First-principles data

With the study of doping limits (r²SCAN, against HSE06's band edges), we obtain for NaInTe2 in I4/mcm a n-type doping limit below the conduction-band bottom of 0.50 eV.